Computed values

At the phonons at Γ and the response to a field (r2SCAN+rVV10) level, HgTe5Zn4 [I-4] (temperature: 300, bands: hse06, carriers: electrons, doping: 19) shows an AMSET input static dielectric constant ε0 of 12.1 and an effective POP energy of 18 meV.
According to phonons at Γ and the response to a field (r2SCAN+rVV10), HgLi2SnTe4 [I-4] (temperature: 300, carriers: electrons, doping: 19) has an AMSET input static dielectric constant ε0 of 11.6 and an effective POP energy of 12 meV.
At the phonons at Γ and the response to a field (r2SCAN) level, InO4Sb [I4_1md] (temperature: 300, bands: hse06, carriers: holes, doping: 19) shows an AMSET input static dielectric constant ε0 of 12.5 and an effective POP energy of 63 meV.
At the phonons at Γ and the response to a field (r2SCAN) level, LiCoSeS [P3m1] (temperature: 300, bands: hse06, carriers: holes, doping: 19) shows an AMSET input static dielectric constant ε0 of 16.8 and an effective POP energy of 43 meV.
According to phonons at Γ and the response to a field (r2SCAN+rVV10), AgI [Fm-3m] (temperature: 300, carriers: holes, doping: 19) has an AMSET input static dielectric constant ε0 of 15.2 and an effective POP energy of 13 meV.
According to phonons at Γ and the response to a field (r2SCAN+rVV10), BiNaTe2 [R-3m] (temperature: 600, carriers: holes, doping: 19) has an AMSET input static dielectric constant ε0 of 42.0 and an effective POP energy of 18 meV.
According to phonons at Γ and the response to a field (r2SCAN), CuGaS4Zn2 [I-4] (temperature: 300, bands: hse06, carriers: holes, doping: 19) has an AMSET input static dielectric constant ε0 of 9.0 and an effective POP energy of 40 meV.
According to phonons at Γ and the response to a field (r2SCAN), AlPN2 [Cc] (temperature: 300, bands: hse06, carriers: holes, doping: 19) has an AMSET input static dielectric constant ε0 of 7.5 and an effective POP energy of 81 meV.
At the phonons at Γ and the response to a field (r2SCAN) level, Th3As4 [I-43d] (temperature: 600, bands: hse06, carriers: holes, doping: 19) shows an AMSET input static dielectric constant ε0 of 34.1 and an effective POP energy of 24 meV.
According to phonons at Γ and the response to a field (r2SCAN), CuNaO2 [C2/m] has an AMSET input static dielectric constant ε0 of 8.0 and an effective POP energy of 48 meV.
According to phonons at Γ and the response to a field (r2SCAN), Au3NbTe4 [P-43m] (temperature: 300, bands: hse06, carriers: electrons, doping: 19) has an AMSET input static dielectric constant ε0 of 10.6 and an effective POP energy of 10 meV.
According to phonons at Γ and the response to a field (r2SCAN), Li6MgO4 [P42/nmc] (temperature: 300, bands: hse06, carriers: holes, doping: 19) has an AMSET input static dielectric constant ε0 of 7.7 and an effective POP energy of 76 meV.
At the phonons at Γ and the response to a field (r2SCAN) level, BeLi6O4 [Fd-3m] (temperature: 300, bands: hse06, carriers: holes, doping: 19) shows an AMSET input static dielectric constant ε0 of 6.6 and an effective POP energy of 97 meV.
At the r2SCAN level, CuAu-ordered CuAlSe2 [P-4m2] (temperature: 300, carriers: holes, doping: 19) shows an AMSET input static dielectric constant ε0 of 8.9, an effective POP energy of 39 meV and a longitudinal modulus used as AMSET input of 114 GPa.